We ran r2SCAN on Mg2Cu2In [C2/m] and found that its single-crystal elastic constant C44 is 43.2 GPa, its single-crystal elastic constant C55 is 33.1 GPa, its single-crystal elastic constant C66 is 34.8 GPa, its single-crystal elastic constant C15 is -1.3 GPa, its single-crystal elastic constant C25 is -19.2 GPa and its single-crystal elastic constant C35 is -14.1 GPa.
When Ca4CuGa [I422, tetragonal] is calculated with r2SCAN, the single-crystal elastic constant C11 is 50.7 GPa, the single-crystal elastic constant C12 is 26.7 GPa, the single-crystal elastic constant C13 is 17.9 GPa, the single-crystal elastic constant C33 is 50.6 GPa, the single-crystal elastic constant C44 is 12.7 GPa and the single-crystal elastic constant C66 is 13.4 GPa.
We ran r2SCAN on YNi5P2 [Immm] and found that its single-crystal elastic constant C44 is 44.3 GPa, its single-crystal elastic constant C55 is 90.4 GPa and its single-crystal elastic constant C66 is 78.9 GPa.
We ran r²SCAN+rVV10 on C15H22AlNO [P-1, triclinic] and found that its single-crystal elastic constant C24 is 0.1 GPa, its single-crystal elastic constant C25 is 0.0 GPa, its single-crystal elastic constant C26 is 1.2 GPa, its single-crystal elastic constant C34 is -2.4 GPa, its single-crystal elastic constant C35 is -0.1 GPa and its single-crystal elastic constant C36 is 1.5 GPa.
We ran r2SCAN on Sr2Zn3Al2 [C2/m] and found that its single-crystal elastic constant C46 is -0.9 GPa.
When MgPd2Cu2 [C2/m] is calculated with r2SCAN, the single-crystal elastic constant C46 is -0.2 GPa.
When TaNi3 [Pmmn, orthorhombic] is calculated with r2SCAN, the single-crystal elastic constant C11 is 410 GPa, the single-crystal elastic constant C12 is 142 GPa, the single-crystal elastic constant C13 is 174 GPa, the single-crystal elastic constant C22 is 421 GPa, the single-crystal elastic constant C23 is 172 GPa and the single-crystal elastic constant C33 is 392 GPa.
When Hf6CO [C2/m, monoclinic] is calculated with r2SCAN, the single-crystal elastic constant C11 is 254 GPa, the single-crystal elastic constant C12 is 103 GPa, the single-crystal elastic constant C13 is 104 GPa, the single-crystal elastic constant C22 is 270 GPa, the single-crystal elastic constant C23 is 78.7 GPa and the single-crystal elastic constant C33 is 272 GPa.
We ran r²SCAN+U on Ga4VO8 [C2/m] and found that its single-crystal elastic constant C44 is 71.6 GPa, its single-crystal elastic constant C55 is 67.4 GPa, its single-crystal elastic constant C66 is 101 GPa, its single-crystal elastic constant C15 is -30.6 GPa, its single-crystal elastic constant C25 is -21.0 GPa and its single-crystal elastic constant C35 is -15.9 GPa.
We ran r2SCAN on Y2NiPt [Amm2] and found that its single-crystal elastic constant C11 is 119 GPa, its single-crystal elastic constant C12 is 90.3 GPa, its single-crystal elastic constant C13 is 93.4 GPa, its single-crystal elastic constant C22 is 114 GPa, its single-crystal elastic constant C23 is 65.1 GPa and its single-crystal elastic constant C33 is 135 GPa.
We ran r²SCAN+U on LiFePtO4 [Imma, orthorhombic] and found that its single-crystal elastic constant C44 is 63.4 GPa, its single-crystal elastic constant C55 is 56.9 GPa and its single-crystal elastic constant C66 is 43.7 GPa.
We ran r2SCAN on Sr2Ag3Zn2 [C2/m, monoclinic] and found that its single-crystal elastic constant C11 is 59.2 GPa, its single-crystal elastic constant C12 is 34.2 GPa, its single-crystal elastic constant C13 is 24.5 GPa, its single-crystal elastic constant C22 is 76.2 GPa, its single-crystal elastic constant C23 is 43.7 GPa and its single-crystal elastic constant C33 is 83.8 GPa.